Simulation summary

crystal & system & functional & remark & minimax barrier for long-range diffusion starting at the lowest-energy site, charge state +2 [eV] \\
\hline
an O vacancy in amorphous InGaZnO4 of low density (5.53 g/cm³) & 168-atom sample no. 1 & HSE06 (relaxed in HSE06) & a learned potential made the glass; not checked against measurements & 1.51 \\